Relaxed structures from a DFT study of Co(tmeda)Cl2 adsorbed on Si-terminated CoSi2(111) precovered with 6.1 I per nm²

They can include metastable forms and reference structures, such as a clean host or a free molecule. Learned potentials proposed many of the starting structures, and made any amorphous part.

A slab (Co48I9Si96), relaxed in rev-vdW-DF2 with the first 72 atoms held:
153
Lattice="13.1029 0 0 -6.5515 11.3475 0 0 0 27.5" pbc="T T F"
Si 4.368 0 6
Si 10.919 0 6
Si 1.092 1.891 6
Si 7.643 1.891 6
Si -2.184 3.783 6
Si 4.368 3.783 6
Si 1.092 5.674 6
Si 7.643 5.674 6
Si -2.184 7.565 6
Si 4.368 7.565 6
Si -5.46 9.456 6
Si 1.092 9.456 6
Co 2.184 0 6.772
Co 8.735 0 6.772
Co -1.092 1.891 6.772
Co 5.46 1.891 6.772
Co 2.184 3.783 6.772
Co 8.735 3.783 6.772
Co -1.092 5.674 6.772
Co 5.459 5.674 6.772
Co -4.368 7.565 6.772
Co 2.184 7.565 6.772
Co -1.092 9.456 6.772
Co 5.459 9.456 6.772
Si 0 0 7.544
Si 6.551 0 7.544
Si 3.276 1.891 7.544
Si 9.827 1.891 7.544
Si 0 3.783 7.544
Si 6.551 3.783 7.544
Si -3.276 5.674 7.544
Si 3.276 5.674 7.544
Si 0 7.565 7.544
Si 6.551 7.565 7.544
Si -3.276 9.456 7.544
Si 3.276 9.456 7.544
Si 2.184 0 9.088
Si 8.735 0 9.088
Si -1.092 1.891 9.088
Si 5.46 1.891 9.088
Si 2.184 3.783 9.088
Si 8.735 3.783 9.088
Si -1.092 5.674 9.088
Si 5.459 5.674 9.088
Si -4.368 7.565 9.088
Si 2.184 7.565 9.088
Si -1.092 9.456 9.088
Si 5.459 9.456 9.088
Co 0 0 9.861
Co 6.551 0 9.861
Co 3.276 1.891 9.861
Co 9.827 1.891 9.861
Co 0 3.783 9.861
Co 6.551 3.783 9.861
Co -3.276 5.674 9.861
Co 3.276 5.674 9.861
Co 0 7.565 9.861
Co 6.551 7.565 9.861
Co -3.276 9.456 9.861
Co 3.276 9.456 9.861
Si 4.368 0 10.633
Si 10.919 0 10.633
Si 1.092 1.891 10.633
Si 7.643 1.891 10.633
Si -2.184 3.783 10.633
Si 4.368 3.783 10.633
Si 1.092 5.674 10.633
Si 7.643 5.674 10.633
Si -2.184 7.565 10.633
Si 4.368 7.565 10.633
Si -5.46 9.456 10.633
Si 1.092 9.456 10.633
Si 6.553 0.003 12.153
Si 13.088 0.001 12.174
Si 3.284 1.907 12.174
Si 9.835 1.881 12.174
Si 0.001 3.786 12.153
Si 6.537 3.784 12.174
Si -3.268 5.689 12.174
Si 3.284 5.664 12.174
Si -0.015 7.566 12.174
Si 6.553 7.568 12.153
Si -3.268 9.446 12.174
Si 3.284 9.472 12.174
Co 4.393 0.005 12.943
Co 1.079 1.914 12.944
Co 7.634 1.874 12.947
Co -2.158 3.788 12.943
Co 1.083 5.656 12.946
Co 7.63 5.697 12.944
Co 4.393 7.57 12.943
Co 7.634 9.439 12.946
Co 1.079 9.479 12.944
Co 10.92 0.003 13.019
Co 4.368 3.785 13.019
Co -2.183 7.568 13.019
Si 2.186 0.005 13.594
Si 8.738 3.788 13.594
Si 2.186 7.57 13.594
Si 5.463 1.901 13.74
Si 12.004 1.893 13.739
Si 2.189 3.779 13.741
Si -1.088 5.684 13.74
Si 5.452 5.676 13.739
Si -4.362 7.561 13.741
Si -1.099 9.458 13.739
Si 5.463 9.466 13.74
Si 2.189 11.343 13.741
Si 4.37 0.02 15.204
Si 1.065 1.879 15.205
Si 7.657 1.869 15.207
Si -2.182 3.803 15.204
Si 1.106 5.652 15.207
Si 7.617 5.662 15.205
Si 4.37 7.585 15.205
Si -5.446 9.434 15.207
Si 1.065 9.444 15.205
Si 4.364 3.779 15.32
Si -2.187 7.561 15.32
Si 4.364 11.344 15.32
Co 8.732 3.777 15.858
Co 2.18 7.559 15.859
Co -4.371 11.342 15.859
Co 5.49 1.888 16.141
Co 11.988 1.916 16.14
Co 2.164 3.745 16.141
Co -1.062 5.671 16.142
Co 5.437 5.699 16.14
Co 8.715 7.528 16.141
Co -1.114 9.481 16.14
Co 5.49 9.453 16.141
Co 2.164 11.31 16.141
Si -0.004 3.778 16.521
Si 6.548 7.561 16.521
Si -0.004 11.343 16.521
Si 3.204 1.801 16.599
Si 9.783 1.986 16.6
Si 6.655 3.762 16.6
Si 9.756 5.583 16.599
Si 3.231 5.769 16.6
Si 0.104 7.544 16.6
Si 3.205 9.366 16.599
Si -3.32 9.551 16.6
Si -6.448 11.327 16.6
I 8.763 0.784 18.734
I -0.43 1.457 18.736
I 4.748 1.517 18.735
I 2.212 4.566 18.733
I 6.122 5.239 18.735
I -1.804 5.3 18.735
I -4.34 8.349 18.734
I -0.43 9.022 18.736
I 4.748 9.082 18.735

A slab (Co48I9Si96), relaxed in rev-vdW-DF2 with the first 72 atoms held:
153
Lattice="13.1029 0 0 -6.5515 11.3475 0 0 0 27.5" pbc="T T F"
Si 4.368 0 6
Si 10.919 0 6
Si 1.092 1.891 6
Si 7.643 1.891 6
Si -2.184 3.783 6
Si 4.368 3.783 6
Si 1.092 5.674 6
Si 7.643 5.674 6
Si -2.184 7.565 6
Si 4.368 7.565 6
Si -5.46 9.456 6
Si 1.092 9.456 6
Co 2.184 0 6.772
Co 8.735 0 6.772
Co -1.092 1.891 6.772
Co 5.46 1.891 6.772
Co 2.184 3.783 6.772
Co 8.735 3.783 6.772
Co -1.092 5.674 6.772
Co 5.459 5.674 6.772
Co -4.368 7.565 6.772
Co 2.184 7.565 6.772
Co -1.092 9.456 6.772
Co 5.459 9.456 6.772
Si 0 0 7.544
Si 6.551 0 7.544
Si 3.276 1.891 7.544
Si 9.827 1.891 7.544
Si 0 3.783 7.544
Si 6.551 3.783 7.544
Si -3.276 5.674 7.544
Si 3.276 5.674 7.544
Si 0 7.565 7.544
Si 6.551 7.565 7.544
Si -3.276 9.456 7.544
Si 3.276 9.456 7.544
Si 2.184 0 9.088
Si 8.735 0 9.088
Si -1.092 1.891 9.088
Si 5.46 1.891 9.088
Si 2.184 3.783 9.088
Si 8.735 3.783 9.088
Si -1.092 5.674 9.088
Si 5.459 5.674 9.088
Si -4.368 7.565 9.088
Si 2.184 7.565 9.088
Si -1.092 9.456 9.088
Si 5.459 9.456 9.088
Co 0 0 9.861
Co 6.551 0 9.861
Co 3.276 1.891 9.861
Co 9.827 1.891 9.861
Co 0 3.783 9.861
Co 6.551 3.783 9.861
Co -3.276 5.674 9.861
Co 3.276 5.674 9.861
Co 0 7.565 9.861
Co 6.551 7.565 9.861
Co -3.276 9.456 9.861
Co 3.276 9.456 9.861
Si 4.368 0 10.633
Si 10.919 0 10.633
Si 1.092 1.891 10.633
Si 7.643 1.891 10.633
Si -2.184 3.783 10.633
Si 4.368 3.783 10.633
Si 1.092 5.674 10.633
Si 7.643 5.674 10.633
Si -2.184 7.565 10.633
Si 4.368 7.565 10.633
Si -5.46 9.456 10.633
Si 1.092 9.456 10.633
Si -0.004 0.007 12.167
Si 3.297 1.897 12.168
Si 9.828 1.889 12.176
Si -0.004 3.8 12.169
Si 6.543 3.764 12.17
Si 3.274 5.669 12.175
Si 9.822 5.68 12.17
Si 6.537 7.548 12.17
Si 0.019 7.559 12.171
Si 3.275 9.439 12.17
Si -3.27 9.458 12.171
Si 0.024 11.345 12.169
Co 4.394 0.003 12.94
Co 1.107 1.91 12.909
Co -2.193 3.799 12.95
Co 7.63 5.652 12.947
Co -2.166 7.566 12.94
Co 7.627 9.452 12.912
Co 4.365 11.329 12.949
Co 7.65 1.888 12.987
Co 4.367 3.781 12.996
Co 1.094 5.668 12.995
Co 4.365 7.557 12.992
Co 1.105 9.452 12.983
Si 8.734 7.565 13.649
Si -4.363 11.345 13.641
Si -1.086 1.897 13.654
Si 5.468 1.886 13.735
Si 2.184 3.777 13.736
Si 8.739 3.78 13.724
Si -1.096 5.676 13.729
Si 5.458 5.667 13.736
Si 2.184 7.553 13.742
Si 5.461 9.447 13.719
Si -1.083 9.454 13.704
Si 2.197 11.344 13.728
Si 1.111 1.866 15.168
Si 10.919 3.774 15.223
Si 7.645 5.649 15.21
Si -2.188 7.57 15.21
Si 7.619 9.457 15.177
Si -2.182 11.32 15.205
Si 4.402 11.312 15.223
Si 7.677 1.875 15.26
Si 4.356 3.75 15.273
Si 1.081 5.616 15.273
Si 4.385 7.546 15.267
Si 1.099 9.441 15.252
Co -4.363 11.311 15.941
Co -1.067 1.853 15.95
Co -4.362 7.555 15.954
Co 8.737 0.02 16.097
Co 5.443 1.914 16.104
Co 2.162 3.758 16.131
Co 8.741 3.791 16.107
Co -1.115 5.668 16.107
Co 5.451 5.707 16.113
Co 2.145 7.574 16.111
Co -1.112 9.478 16.064
Co 5.462 9.452 16.105
Si -0.043 7.566 16.55
Si -0.003 11.346 16.54
Si 0.059 0.058 16.613
Si 3.231 1.786 16.587
Si 9.934 1.879 16.596
Si -0.048 3.682 16.61
Si 6.557 3.793 16.555
Si 3.26 5.654 16.571
Si 9.78 5.749 16.577
Si 6.646 7.574 16.594
Si -3.366 9.451 16.589
Si 3.288 9.452 16.554
I 5.692 1.215 18.683
I 2.347 2.989 18.73
I 9.098 3.184 18.713
I -0.825 5.055 18.72
I 5.914 5.149 18.705
I 2.561 6.955 18.71
I -1.067 8.805 18.685
I 6.109 9.121 18.72
I 2.606 10.755 18.696

A slab (Co48I9Si96), relaxed in rev-vdW-DF2 with the first 72 atoms held:
153
Lattice="13.1029 0 0 -6.5515 11.3475 0 0 0 27.5" pbc="T T F"
Si 4.368 0 6
Si 10.919 0 6
Si 1.092 1.891 6
Si 7.643 1.891 6
Si -2.184 3.783 6
Si 4.368 3.783 6
Si 1.092 5.674 6
Si 7.643 5.674 6
Si -2.184 7.565 6
Si 4.368 7.565 6
Si -5.46 9.456 6
Si 1.092 9.456 6
Co 2.184 0 6.772
Co 8.735 0 6.772
Co -1.092 1.891 6.772
Co 5.46 1.891 6.772
Co 2.184 3.783 6.772
Co 8.735 3.783 6.772
Co -1.092 5.674 6.772
Co 5.459 5.674 6.772
Co -4.368 7.565 6.772
Co 2.184 7.565 6.772
Co -1.092 9.456 6.772
Co 5.459 9.456 6.772
Si 0 0 7.544
Si 6.551 0 7.544
Si 3.276 1.891 7.544
Si 9.827 1.891 7.544
Si 0 3.783 7.544
Si 6.551 3.783 7.544
Si -3.276 5.674 7.544
Si 3.276 5.674 7.544
Si 0 7.565 7.544
Si 6.551 7.565 7.544
Si -3.276 9.456 7.544
Si 3.276 9.456 7.544
Si 2.184 0 9.088
Si 8.735 0 9.088
Si -1.092 1.891 9.088
Si 5.46 1.891 9.088
Si 2.184 3.783 9.088
Si 8.735 3.783 9.088
Si -1.092 5.674 9.088
Si 5.459 5.674 9.088
Si -4.368 7.565 9.088
Si 2.184 7.565 9.088
Si -1.092 9.456 9.088
Si 5.459 9.456 9.088
Co 0 0 9.861
Co 6.551 0 9.861
Co 3.276 1.891 9.861
Co 9.827 1.891 9.861
Co 0 3.783 9.861
Co 6.551 3.783 9.861
Co -3.276 5.674 9.861
Co 3.276 5.674 9.861
Co 0 7.565 9.861
Co 6.551 7.565 9.861
Co -3.276 9.456 9.861
Co 3.276 9.456 9.861
Si 4.368 0 10.633
Si 10.919 0 10.633
Si 1.092 1.891 10.633
Si 7.643 1.891 10.633
Si -2.184 3.783 10.633
Si 4.368 3.783 10.633
Si 1.092 5.674 10.633
Si 7.643 5.674 10.633
Si -2.184 7.565 10.633
Si 4.368 7.565 10.633
Si -5.46 9.456 10.633
Si 1.092 9.456 10.633
Si 6.601 0 12.18
Si 3.198 1.893 12.165
Si 9.749 1.879 12.165
Si 0.05 3.783 12.18
Si 6.612 3.778 12.188
Si 3.198 5.662 12.165
Si 9.749 5.675 12.165
Si 0.061 7.56 12.188
Si 6.601 7.565 12.18
Si -3.354 9.444 12.165
Si 3.198 9.458 12.165
Si -6.491 11.343 12.188
Co 4.344 3.777 12.877
Co 10.869 3.78 12.855
Co -2.208 7.56 12.877
Co 4.318 7.563 12.855
Co -2.234 11.345 12.855
Co 4.344 11.342 12.877
Co 1.104 1.899 13.208
Co 7.66 1.879 13.218
Co 1.108 5.661 13.218
Co 7.655 5.681 13.207
Co -5.443 9.444 13.218
Co 1.104 9.464 13.207
Si 5.405 1.88 13.488
Si 11.951 1.899 13.478
Si -1.147 5.662 13.488
Si 5.4 5.681 13.478
Si 5.405 9.445 13.488
Si -1.151 9.464 13.478
Si 2.267 -0.001 13.836
Si 8.819 3.781 13.837
Si 2.267 7.564 13.836
Si 8.851 -0.001 13.857
Si 2.3 3.782 13.857
Si -4.252 7.564 13.857
Si -1.933 3.769 15.106
Si 4.696 3.775 15.146
Si -1.856 7.558 15.146
Si 4.619 7.551 15.106
Si -1.933 11.334 15.106
Si 4.696 11.34 15.146
Si 1.56 1.887 15.476
Si 8.123 1.89 15.49
Si 1.572 5.673 15.49
Si 8.111 5.669 15.476
Si -4.98 9.455 15.49
Si 1.56 9.452 15.476
Co -0.673 1.908 15.665
Co 5.881 1.855 15.681
Co -0.67 5.638 15.681
Co 5.879 5.69 15.665
Co 5.881 9.42 15.681
Co -0.672 9.473 15.665
Co 2.594 0.015 16.238
Co 9.146 3.797 16.238
Co 2.594 7.579 16.238
Co 2.678 3.78 16.327
Co -3.873 7.563 16.326
Co 2.678 11.345 16.326
Si 0.258 3.769 16.541
Si 6.81 7.552 16.54
Si 0.258 11.334 16.541
Si 3.88 1.886 16.623
Si -2.672 5.669 16.623
Si 3.88 9.451 16.623
Si 0.263 0.001 16.666
Si 10.446 1.891 16.669
Si 6.814 3.783 16.666
Si 3.895 5.673 16.668
Si 0.262 7.566 16.665
Si -2.657 9.456 16.669
I 10.053 3.531 18.767
I 1.596 3.713 18.761
I 3.502 7.318 18.766
I 8.149 7.496 18.76
I -3.05 11.096 18.766
I 1.597 11.278 18.761
I 6.11 3.734 19.127
I -0.442 7.517 19.127
I 6.11 11.298 19.127

A slab (C6Cl2Co49H16I9N2Si96, net moment 0.5 μB), relaxed in rev-vdW-DF2 with the first 72 atoms held:
180
Lattice="13.1029 0 0 -6.5515 11.3475 0 0 0 32.5" pbc="T T F"
Si 4.368 0 6
Si 10.919 0 6
Si 1.092 1.891 6
Si 7.643 1.891 6
Si -2.184 3.783 6
Si 4.368 3.783 6
Si 1.092 5.674 6
Si 7.643 5.674 6
Si -2.184 7.565 6
Si 4.368 7.565 6
Si -5.46 9.456 6
Si 1.092 9.456 6
Co 2.184 0 6.772
Co 8.735 0 6.772
Co -1.092 1.891 6.772
Co 5.46 1.891 6.772
Co 2.184 3.783 6.772
Co 8.735 3.783 6.772
Co -1.092 5.674 6.772
Co 5.459 5.674 6.772
Co -4.368 7.565 6.772
Co 2.184 7.565 6.772
Co -1.092 9.456 6.772
Co 5.459 9.456 6.772
Si 0 0 7.544
Si 6.551 0 7.544
Si 3.276 1.891 7.544
Si 9.827 1.891 7.544
Si 0 3.783 7.544
Si 6.551 3.783 7.544
Si -3.276 5.674 7.544
Si 3.276 5.674 7.544
Si 0 7.565 7.544
Si 6.551 7.565 7.544
Si -3.276 9.456 7.544
Si 3.276 9.456 7.544
Si 2.184 0 9.088
Si 8.735 0 9.088
Si -1.092 1.891 9.088
Si 5.46 1.891 9.088
Si 2.184 3.783 9.088
Si 8.735 3.783 9.088
Si -1.092 5.674 9.088
Si 5.459 5.674 9.088
Si -4.368 7.565 9.088
Si 2.184 7.565 9.088
Si -1.092 9.456 9.088
Si 5.459 9.456 9.088
Co 0 0 9.861
Co 6.551 0 9.861
Co 3.276 1.891 9.861
Co 9.827 1.891 9.861
Co 0 3.783 9.861
Co 6.551 3.783 9.861
Co -3.276 5.674 9.861
Co 3.276 5.674 9.861
Co 0 7.565 9.861
Co 6.551 7.565 9.861
Co -3.276 9.456 9.861
Co 3.276 9.456 9.861
Si 4.368 0 10.633
Si 10.919 0 10.633
Si 1.092 1.891 10.633
Si 7.643 1.891 10.633
Si -2.184 3.783 10.633
Si 4.368 3.783 10.633
Si 1.092 5.674 10.633
Si 7.643 5.674 10.633
Si -2.184 7.565 10.633
Si 4.368 7.565 10.633
Si -5.46 9.456 10.633
Si 1.092 9.456 10.633
Si 0.027 0.007 12.17
Si 6.548 0.012 12.167
Si 3.271 1.907 12.173
Si 9.844 1.892 12.172
Si -0.005 3.772 12.174
Si 6.542 3.795 12.173
Si 3.272 5.688 12.173
Si 9.81 5.651 12.171
Si -0.011 7.55 12.17
Si 6.565 7.566 12.173
Si -3.287 9.446 12.173
Si 3.3 9.463 12.169
Co 4.351 0.002 12.921
Co 10.955 0.006 12.949
Co 7.654 1.907 12.92
Co -2.205 7.54 12.939
Co 1.099 9.455 12.896
Co 1.101 1.897 12.993
Co 4.356 3.805 12.956
Co 10.915 3.778 12.993
Co 1.082 5.662 12.963
Co 7.635 5.668 12.991
Co 4.387 7.574 12.966
Co -5.458 9.462 12.991
Si 8.74 0.001 13.647
Si -1.09 9.452 13.633
Si 2.196 0.004 13.743
Si -1.078 1.895 13.739
Si 5.461 1.894 13.665
Si 2.187 3.791 13.741
Si 8.727 3.773 13.742
Si -1.1 5.669 13.72
Si 5.451 5.678 13.74
Si 2.183 7.571 13.656
Si 8.725 7.557 13.728
Si 5.468 9.462 13.736
Si 7.643 1.851 15.2
Si 4.377 3.754 15.233
Si 1.07 5.675 15.238
Si -2.195 7.555 15.2
Si 4.363 7.585 15.243
Si 1.078 9.479 15.174
Si -2.157 11.322 15.2
Si 4.371 11.345 15.214
Si 1.135 1.874 15.271
Si 10.904 3.754 15.269
Si 7.627 5.623 15.267
Si -5.436 9.457 15.266
Co -1.084 9.449 15.919
Co 2.173 11.336 15.944
Co 5.491 1.829 15.963
Co 2.178 7.558 15.952
Co 2.192 0.016 16.124
Co -1.103 1.925 16.108
Co 2.191 3.783 16.12
Co 8.709 3.776 16.123
Co -1.119 5.717 16.087
Co 5.443 5.669 16.119
Co 8.701 7.595 16.09
Co 5.418 9.496 16.12
Si 3.24 5.722 16.538
Si 9.807 5.677 16.544
Si 6.523 7.57 16.546
Si 0.007 0.011 16.558
Si 9.778 1.799 16.592
Si 3.4 1.872 16.637
Si 6.496 3.667 16.629
Si 0.004 3.813 16.561
Si -0.007 7.666 16.57
Si -3.171 9.446 16.599
Si 3.171 9.501 16.605
Si 0.008 11.296 16.789
I 12.311 1.272 18.701
I 8.969 3.126 18.722
I -0.648 5.198 18.699
I -3.961 7.002 18.662
I 5.736 8.834 18.724
I -3.84 10.806 18.697
I 2.562 3.222 18.761
I 5.749 5.073 18.755
I 1.832 8.298 18.93
Cl -0.11 11.313 19.186
H 9.197 0.154 19.586
H 3.589 10.255 20.442
Cl -1.437 8.702 20.488
C 3.032 11.193 20.565
Co 0.472 9.736 20.77
H 7.564 1.466 20.899
H 10.262 0.625 20.956
H 1.554 6.779 21.335
N 1.906 10.991 21.508
C 7.866 0.969 21.827
H -0.178 6.82 21.767
H 2.959 8.482 21.907
C 0.832 7.073 22.106
N 0.908 8.54 22.33
H 8.608 1.596 22.354
H 6.98 0.833 22.463
C 2.307 8.889 22.695
C 2.432 10.39 22.772
H 3.479 10.697 22.935
H 1.065 6.546 23.05
H -1.031 8.525 23.133
C -0.035 8.872 23.429
H -0.085 9.955 23.587
H 1.845 10.782 23.614
H 2.588 8.415 23.655
H 0.282 8.377 24.366

A slab (C6Cl2Co49H16I9N2Si96, net moment 2.9 μB), relaxed in rev-vdW-DF2 with the first 72 atoms held:
180
Lattice="13.1029 0 0 -6.5515 11.3475 0 0 0 32.5" pbc="T T F"
Si 4.368 0 6
Si 10.919 0 6
Si 1.092 1.891 6
Si 7.643 1.891 6
Si -2.184 3.783 6
Si 4.368 3.783 6
Si 1.092 5.674 6
Si 7.643 5.674 6
Si -2.184 7.565 6
Si 4.368 7.565 6
Si -5.46 9.456 6
Si 1.092 9.456 6
Co 2.184 0 6.772
Co 8.735 0 6.772
Co -1.092 1.891 6.772
Co 5.46 1.891 6.772
Co 2.184 3.783 6.772
Co 8.735 3.783 6.772
Co -1.092 5.674 6.772
Co 5.459 5.674 6.772
Co -4.368 7.565 6.772
Co 2.184 7.565 6.772
Co -1.092 9.456 6.772
Co 5.459 9.456 6.772
Si 0 0 7.544
Si 6.551 0 7.544
Si 3.276 1.891 7.544
Si 9.827 1.891 7.544
Si 0 3.783 7.544
Si 6.551 3.783 7.544
Si -3.276 5.674 7.544
Si 3.276 5.674 7.544
Si 0 7.565 7.544
Si 6.551 7.565 7.544
Si -3.276 9.456 7.544
Si 3.276 9.456 7.544
Si 2.184 0 9.088
Si 8.735 0 9.088
Si -1.092 1.891 9.088
Si 5.46 1.891 9.088
Si 2.184 3.783 9.088
Si 8.735 3.783 9.088
Si -1.092 5.674 9.088
Si 5.459 5.674 9.088
Si -4.368 7.565 9.088
Si 2.184 7.565 9.088
Si -1.092 9.456 9.088
Si 5.459 9.456 9.088
Co 0 0 9.861
Co 6.551 0 9.861
Co 3.276 1.891 9.861
Co 9.827 1.891 9.861
Co 0 3.783 9.861
Co 6.551 3.783 9.861
Co -3.276 5.674 9.861
Co 3.276 5.674 9.861
Co 0 7.565 9.861
Co 6.551 7.565 9.861
Co -3.276 9.456 9.861
Co 3.276 9.456 9.861
Si 4.368 0 10.633
Si 10.919 0 10.633
Si 1.092 1.891 10.633
Si 7.643 1.891 10.633
Si -2.184 3.783 10.633
Si 4.368 3.783 10.633
Si 1.092 5.674 10.633
Si 7.643 5.674 10.633
Si -2.184 7.565 10.633
Si 4.368 7.565 10.633
Si -5.46 9.456 10.633
Si 1.092 9.456 10.633
Si 0.027 0.001 12.173
Si 6.546 0.013 12.164
Si 3.265 1.908 12.173
Si 9.845 1.892 12.173
Si -0.009 3.766 12.176
Si 6.544 3.802 12.172
Si 3.265 5.695 12.173
Si 9.813 5.651 12.174
Si -0.016 7.551 12.173
Si 6.571 7.565 12.174
Si -3.284 9.444 12.174
Si 3.298 9.465 12.171
Co 4.349 0.002 12.925
Co 10.953 0.005 12.948
Co 7.655 1.909 12.925
Co 4.349 3.817 12.947
Co -2.204 7.54 12.946
Co 1.096 9.456 12.889
Co 1.097 1.892 12.998
Co 10.914 3.776 12.995
Co 1.075 5.662 12.954
Co 7.64 5.67 12.998
Co 4.39 7.575 12.952
Co -5.45 9.457 12.995
Si 8.738 -0.001 13.645
Si 5.454 1.905 13.626
Si -1.09 9.454 13.637
Si 2.195 0.002 13.749
Si -1.083 1.888 13.746
Si 2.178 3.794 13.738
Si 8.728 3.775 13.749
Si -1.101 5.667 13.729
Si 5.453 5.684 13.738
Si 2.182 7.571 13.653
Si 8.733 7.556 13.747
Si 5.473 9.46 13.731
Si 7.64 1.844 15.213
Si 4.356 3.788 15.221
Si 1.067 5.687 15.234
Si -2.175 7.552 15.218
Si 4.357 7.587 15.23
Si 1.075 9.471 15.172
Si -2.149 11.323 15.214
Si 4.366 11.325 15.219
Si 1.132 1.871 15.277
Si 10.905 3.752 15.274
Si 7.633 5.628 15.278
Si -5.429 9.45 15.274
Co 5.47 1.866 15.892
Co 2.178 7.564 15.949
Co -1.077 9.446 15.919
Co 2.175 11.323 15.935
Co 2.197 0.01 16.129
Co 11.995 1.913 16.113
Co 2.18 3.799 16.111
Co 8.715 3.774 16.129
Co -1.116 5.715 16.095
Co 5.435 5.681 16.112
Co 8.71 7.591 16.122
Co 5.431 9.487 16.096
Si 0.007 0.002 16.561
Si 9.775 1.79 16.598
Si 3.388 1.885 16.605
Si 6.494 3.681 16.596
Si -0.003 3.805 16.556
Si 9.813 5.673 16.566
Si 3.224 5.752 16.574
Si 6.525 7.573 16.556
Si 0.031 7.675 16.634
Si -3.163 9.448 16.61
Si 3.16 9.474 16.626
Si 0.001 11.333 16.766
I 12.28 1.236 18.706
I 8.95 3.08 18.728
I 2.56 3.225 18.727
I -0.666 5.148 18.69
I 5.754 5.064 18.727
I -3.923 7.019 18.707
I 5.618 8.811 18.712
I -3.855 10.786 18.728
Cl 6.39 0.156 18.894
I 1.605 8.188 19.538
H 9.008 0.106 20.051
H 3.667 10.468 20.896
C 2.979 11.316 21.006
H 10.109 0.881 21.246
H 7.175 1.078 21.239
Co 0.918 9.28 21.703
H 3.223 7.112 21.973
N 1.988 11.049 22.073
C 7.646 0.874 22.208
Cl -1.175 9.374 22.29
H 8.223 1.764 22.523
H 3.914 9.176 22.606
H 1.796 6.351 22.712
H 6.861 0.654 22.942
C 2.627 7.045 22.892
N 2.083 8.375 23.231
C 3.188 9.347 23.416
C 2.671 10.777 23.363
H 10.058 0.141 23.515
H 3.253 6.658 23.718
H 1.944 10.951 24.17
H 0.441 7.56 24.267
H 3.714 9.167 24.374
C 1.264 8.259 24.456
H 0.817 9.225 24.716
H 1.881 7.894 25.299
